DFT results

- β-carborundum, Sc_C defect, 1×10²⁰ cm⁻³ defects in the +1 charge state, Sc displaced on relaxation into an interstitial–vacancy-like pair, without phonon–carrier scattering: HSE06 (partly with r²SCAN force constants) + T-matrix and Boltzmann transport (remark: the same calculation in r2SCAN missed its lab check on dopants that give free carriers; the defect's scattering is probably a little low; may not be converged in the phonon mesh; from a small supercell, whose images affect the defect strongly) κL at 200 K 289 W/mK, κL at 400 K 157 W/mK, κL at 600 K 114 W/mK